Computed values

With harmonic transition-state theory on r²SCAN+rVV10//rev-vdW-DF2, we obtain for the dissociation of adsorbed RuOF₃ into adsorbed RuOF₂ and F on Ru(0001) (remark: the same calculation in rev-vdW-DF2 missed its lab check on barriers) a 200 °C forward rate constant, log10(k/s⁻¹) of 7.4, a 300 °C forward rate constant, log10(k/s⁻¹) of 8.3, a 400 °C forward rate constant, log10(k/s⁻¹) of 8.9 and a log10(k_rev/s⁻¹) at 300 °C, per site at unit coverages of 6.4.

With harmonic transition-state theory on r²SCAN+rVV10//rev-vdW-DF2, we obtain for CH₃C(CH₂)NC(CH₃)N* → CH₃C(CH)NC(CH₃)N* + H* on Al/Ni-terminated NiAl(110) (remark: the same calculation in rev-vdW-DF2 missed its lab check on barriers) a 200 °C forward rate constant, log10(k/s⁻¹) of 7.5, a 300 °C forward rate constant, log10(k/s⁻¹) of 8.2, a 400 °C forward rate constant, log10(k/s⁻¹) of 8.8 and a log10(k_rev/s⁻¹) at 300 °C, per site at unit coverages of 6.2.

Calculations on the reaction Mo(Cp)* → Mo* + (Cp)* on Mo(111) with harmonic transition-state theory on rev-vdW-DF2 (remark: this method missed its lab check on barriers; DFT didn't follow the whole path) yield a 200 °C forward rate constant, log10(k/s⁻¹) of 1.1, a 300 °C forward rate constant, log10(k/s⁻¹) of 3.0, a 400 °C forward rate constant, log10(k/s⁻¹) of 4.4 and a log10(k_rev/s⁻¹) at 300 °C, per site at unit coverages of 7.4.

With harmonic transition-state theory on RPBE//rev-vdW-DF2, we obtain for the dissociation of adsorbed CH₃NH into adsorbed CH₂NH and H on Ir(111) a 200 °C forward rate constant, log10(k/s⁻¹) of 6.3, a 300 °C forward rate constant, log10(k/s⁻¹) of 7.4, a 400 °C forward rate constant, log10(k/s⁻¹) of 8.2 and a log10(k_rev/s⁻¹) at 300 °C, per site at unit coverages of 5.7.

With harmonic transition-state theory on r²SCAN+rVV10//rev-vdW-DF2, we obtain for CHCO* dissociation to CHC* + O* on CH₃C/Rh(111) with 6.0 CH₃C species/nm² (simulation cell of 1.01 nm² in the surface plane) (remark: the same calculation in rev-vdW-DF2 missed its lab check on clean surfaces' barriers; the slab's lower magnetic state isn't used) a 200 °C forward rate constant, log10(k/s⁻¹) of -11.9, a 300 °C forward rate constant, log10(k/s⁻¹) of -7.6, a 400 °C forward rate constant, log10(k/s⁻¹) of -4.6 and a log10(k_rev/s⁻¹) at 300 °C, per site at unit coverages of -0.8.